Calculated properties

crystal & symmetry & system & theory & result \\
\hline
KSr2Ca3 & P4/mmm & - & PBEsol+D3(BJ) & DOS near EF (about ±0.2 eV) 1.071 states/eV per atom \\
La2CuNi2 & Immm & - & r²SCAN+rVV10 & DOS near EF (about ±0.2 eV) 0.762 states/eV per atom \\
VTiB2 & Amm2 & pressure: 10 GPa & r²SCAN+rVV10 & DOS near EF (about ±0.2 eV) 0.421 states/eV per atom; ⟨vF⟩ 4.048 10⁵ m/s \\
TaRu2 & I4/mmm & - & HISS+SOC & DOS near EF (about ±0.2 eV) 0.398 states/eV per atom; ⟨vF⟩ 6.113 10⁵ m/s \\